Computed values

When substitutional Bi on the Se site in alpha-GeSe is calculated with DD-RSH-CAM (remark: a further charge may be stable; this method missed its lab check), the lowest stable net charge is -1 e.
We ran DD-RSH-CAM on substitutional Ca on the Si site in CN4Si2 (space group Aea2) (remark: a further charge may be stable) and found that its lowest stable net charge is -2 e.
When substitutional B on the Se site in orthorhombic Sb2Se3 (space group Pnma) (on the 4c site with 5 Sb neighbours at a mean 3.00 Å) is calculated with HSE06 (remark: a further charge may be stable), the lowest stable net charge is -3 e.
We ran r²SCAN with HSE06 band edges on substitutional Mo on the Ba site in tetragonal BaO3Ti (remark: the perfect host is probably unstable at 0 K; a lower state may be missing; a further charge may be stable) and found that its lowest stable net charge is 0.00 e.
When substitutional Ge on the Mo site in 2H-MoTe2 (space group P63/mmc) is calculated with DD-RSH-CAM (remark: a charge may not be stable), the lowest stable net charge is -2 e.
We ran HSE06 on Ru in an interstitial position in stibnite S3Sb2 (space group Pnma) (remark: a lower state may be missing; this method missed its lab check) and found that its lowest stable net charge is -4 e.
When substitutional Ba on the Zn site in zinc-blende SZn (space group F-43m) is calculated with r²SCAN with HSE06 band edges, the lowest stable net charge is 0.00 e.
We ran r²SCAN with HSE06 band edges on substitutional Re on the Hf site in HfO4Zr (space group Cmmm) (remark: the carriers may be the host's own; a charge may not be stable) and found that its lowest stable net charge is -3 e.
We ran r²SCAN with HSE06 band edges on Li on Bi's site in Aurivillius-phase SrBi2Ta2O9 (space group Cmc21) (remark: a charge may not be stable; a further charge may be stable) and found that its lowest stable net charge is -2 e.